Calculated properties

LiNiAl2 in Fm-3m was studied in DFT-PBEsol, where its V/N equals 12.4 A^3/atom.